- MoSeTe (R3m, #160), free-standing 2D crystal, 1 layer: PBE+rVV10L (remark: doubtful) EA 4.15 eV
- YSc2N3, (110) film, about 9 Å thick ({100} on the underlying cubic axes), with In for the outermost Y: DFT (PBE) EA 3.73 eV
- wurtzite CdSe(10-10), 18.7 Å film: MS2 EA 4.54 eV [expt.: CdSe (wurtzite, P63mc): electron affinity = 4.95 eV (300 K)]
- CsLiO4Te(100) (I-4, #82), 15.1 Å film: PBE+D3(BJ) EA 4.08 eV
- GeBiSbTe4 (R3m), sheet, 1 layer: HSE06@PBE (remark: doubtful) EA 3.98 eV
- As3GaIn2(010) (Cc, #9), 12.6 Å film: vdW-DF-C09 EA 4.16 eV
- SSb2SeTe(010) (P2_1/m, #11), 4.1 Å film: rVV10 EA 3.71 eV
- AlGaO3(11-20) (R-3, #148), 9.9 Å film: DFT (r2SCAN) EA 4.30 eV
- r-BN (R3m, #160), free-standing 2D crystal, 2 layers: hybrid DFT (HSE06) (remark: doubtful) EA 0.84 eV [expt.: BN (cubic, F-43m): electron affinity = -0.3 eV]
- BaH2(100) (Pnma, #62), 13.3 Å film: DFT (r2SCAN) EA 1.71 eV
- As2Ga3Sb(11-20) (P3m1, #156), 6.3 Å film: DFT (PBE) EA 4.58 eV
- ordered MgTe0.25Se0.75(11-20) (R3m, #160), 4.3 Å film: DFT (PBE) EA 3.25 eV
- monoclinic AlNbO4(100), 17.4 Å film: DFT (PBE) EA 4.65 eV
- CdO2Pb (P4mm, #99), free-standing 2D crystal, 4 layers: rev-vdW-DF2 (remark: doubtful) EA 2.83 eV
- Sb2Se3 (Pnma), sheet, 1 layer: HSE06@PBE EA 4.12 eV [expt.: Sb2Se3 (Pnma): electron affinity = 4.15 eV]
- BrIPb (R3m, #160), free-standing 2D crystal, 3 layers: vdW-DF-cx (remark: doubtful) EA 3.59 eV